First-principles data

Calculations on B$_{2}$P$_{2}$H$_{7}$F$_{3}$ (P1) with r²SCAN+rVV10 yield a total magnetic moment per atom of 0.00 μB/atom.

Calculations on Ta$_{3}$Se$_{2}$ (I4/mmm) with r²SCAN+rVV10 yield a bulk elastic modulus of 80 GPa.

Calculations on LiVS2 (P31m) (no spin) with r²SCAN+rVV10 yield a density of 3.43 g/cm³ and a cohesive energy of 4.49 eV/atom.

With r²SCAN+U, we obtain for Pb3Cu8ZnO8 (P2) a total magnetic moment per atom of 0.00 μB/atom.

Calculations on Ca$_{2}$(O$_{2}$)F$_{2}$ (C2/m) with r²SCAN+rVV10 yield a V/N of 13.1 Å³ per atom.

Calculations on Zn(IO$_{3}$)$_{2}$ (zinc iodate) (P2$_{1}$) with r²SCAN+rVV10 yield a calculated direct gap E$_{g}$^dir of 3.65 eV.

With r²SCAN+rVV10, from the optical spectrum, we obtain for Na3SnBi2 (Imma) a plasma frequency of the conduction electrons of 2.90 eV.

Calculations on CuSbTe$_{2}$ (copper antimony ditelluride) (Pnma) (temperature: 600, bands: hse06, carriers: holes, doping: 19) with AMSET without the carriers' screening of phonons (r²SCAN's bands fitted to HSE06's, with spin-orbit coupling) yield an AMSET-calculated hole mobility μ$_{h}$ at 600 K of 16 cm² V⁻¹ s⁻¹, an AMSET-calculated p-type mobility at 600 K along the axis with the second-highest mobility of 13 cm² V⁻¹ s⁻¹, a relative contribution of polar optical phonons to hole scattering in the pure crystal at 600 K of 93 %, an inverse hole lifetime due to polar phonons in the impurity-free crystal at 600 K of 96.2 per ps, a hole drift mobility μ computed using AMSET at a carrier density of 10¹⁹ cm⁻³ and 600 K of 15 cm² V⁻¹ s⁻¹ and an AMSET electrical conductivity at 600 K for a hole concentration of 10¹⁹ cm⁻³ of 24 S/cm.

Calculations on Ag$_{3}$CuI$_{4}$ (P$\bar{4}$3m) with r²SCAN+rVV10 yield a V/N of 32.4 Å³ per atom.

With r²SCAN, we obtain for Ca$_{2}$InAl$_{2}$Si$_{3}$O$_{12}$F (P2$_{1}$/m) a density of 3.82 g/cm³ and a cohesive energy of 6.12 eV/atom.

With r²SCAN, we obtain for Ag$_{6}$MoSiO$_{8}$ (I4$_{1}$/amd) a bulk elastic modulus of 78 GPa.

Calculations on CoBe$_{8}$Ga (R$\bar{3}$m) with r²SCAN yield a shear elastic modulus of 77 GPa and a Young's modulus of 192 GPa.